Simulation summary

Sr4Au4BiSb3 (P-43m); MACE-MPA-0 (machine-learned potential); energy of formation -0.74 eV per atom